With PET-OMat-S (machine-learned potential), we obtain for a neutral Va_V center in vanadium nickel silicide VNiSi [F-43m] (24-atom cell, from the pure elements) a formation energy of 0.57 eV.
Calculations on a neutral Vac_Ba center (9-fold site) in Ruddlesden–Popper Ba3Zr2O7 (24-atom cell, from the pure elements) with MACE-MPA-0 (machine-learned potential) yield a formation energy of 7.63 eV.
Calculations on a neutral Zn_Al center (next to 10 Al and 2 Zn) in Zn2Al5 intermetallic [C2/m] (35-atom cell, Zn-rich) with LDA (remark: doubtful: it includes the strain energy of another functional's geometry) yield a formation energy of 0.19 eV.
Calculations on a neutral Vac_Li center in LiNiAl2 intermetallic [Fm-3m] (32-atom cell, from the pure elements) with AM05 (remark: doubtful: it includes the strain energy of another functional's geometry) yield a formation energy of 0.45 eV.
With r²SCAN+rVV10, we obtain for a neutral Ge_Bi center (site 2 of 2) in GeBi2Te4 [R3m] (28-atom cell, from the pure elements) a formation energy of 0.52 eV.
With LDA, we obtain for a neutral Vac_Cu center in TiCu intermetallic [P4/nmm] (under -1.5% of biaxial strain in the (001) plane, 32-atom cell, Cu-rich) a formation energy of 1.31 eV.
Calculations on a neutral Vac_Sb center in ordered In0.25Ga0.75Sb [P-43m] (32-atom cell, from the pure elements) with PET-OMAD-S (machine-learned potential) yield a formation energy of 2.31 eV.
Calculations on a neutral Zn_In center (site 1 of 2) in ZnIn2Se4 (zinc indium selenide) [I-4] (35-atom cell, from the pure elements) with PBEsol yield a formation energy of 0.87 eV.
Calculations on a neutral Se_Mo center in a sheet of MoSeTe (36-atom cell, from the pure elements) with MACE-MPA-0 (machine-learned potential) yield a formation energy of 3.22 eV.
Calculations on a neutral Ni_i center in H2NiSO5 [C2/c] (36-atom cell, from the pure elements) with PBE yield a formation energy of 3.16 eV.
Calculations on a neutral Vac_Ge center in α-quartz germania [P3221] (27-atom cell, O-rich) with r²SCAN+D3(BJ)-ATM yield a formation energy of 6.80 eV.
Calculations on a neutral Vac_N center in a sheet of BN (boron nitride) (32-atom cell, N-rich) with LDA (remark: doubtful: it includes the strain energy of another functional's geometry) yield a formation energy of 8.65 eV.
Calculations on a neutral Li interstitial in Mg2AlInP2O10 [P21] (32-atom cell, from the pure elements) with MS2 (remark: doubtful: it includes the strain energy of another functional's geometry) yield a formation energy of -0.19 eV.
Calculations on a neutral Vac_S center in 2H-molybdenum disulphide (24-atom cell, S-rich) with SevenNet-0+D3(BJ) (machine-learned potential) yield a formation energy of 3.15 eV.
With PBEsol, we obtain for a neutral Vac_Sb center in AlSb (aluminum antimonide) [Cmc21] (under +0.5% of biaxial strain in the (11-20) plane, 32-atom cell, Al-rich) a formation energy of 3.23 eV.
With PET-OMat-S (machine-learned potential), we obtain for a neutral Vac_Ni center in vaesite (nickel disulfide) (24-atom cell, Ni-rich) a formation energy of 0.82 eV.
With r²SCAN, we obtain for a neutral Vac_Si center in fluorite-type cobalt disilicide (24-atom cell, Co-rich) a formation energy of 2.08 eV.
Calculations on a neutral Rb vacancy (next to 1 As, 3 P and 7 Rb) in Rb6PAs [P-6m2] (24-atom cell, from the pure elements) with SevenNet-0 (machine-learned potential) yield a formation energy of 0.14 eV.
With PBE, we obtain for a neutral Se_C center in ZnGeCSe [I212121] (32-atom cell, from the pure elements) (remark: doubtful: it includes the strain energy of another functional's geometry) a formation energy of 0.84 eV.
Calculations on a neutral H_i center in CoNiAl2 intermetallic [P4/mmm] (32-atom cell, from the pure elements) with MACE-MPA-0 (machine-learned potential) yield a formation energy of 0.53 eV.
With vdW-DF-cx, we obtain for a neutral Vac_Ge center in Ge2CO2 [I-4m2] (25-atom cell, from the pure elements) (remark: doubtful: it includes the strain energy of another functional's geometry) a formation energy of 7.62 eV.
With PBE+D3(BJ), we obtain for a neutral Vac_Mo center in WMoSSe3 [P3m1] (24-atom cell, from the pure elements) a formation energy of 5.84 eV.
With PBEsol, we obtain for a neutral O vacancy (site 1 of 3) in HfTi3O8 [Cmmm] (24-atom cell, from the pure elements) a formation energy of 5.19 eV.
With r²SCAN+D3(BJ), we obtain for a neutral Vac_Hg center in barium copper mercury sulfide Ba2CuHgS4 [P4/mmm] (32-atom cell, from the pure elements) a formation energy of 1.57 eV.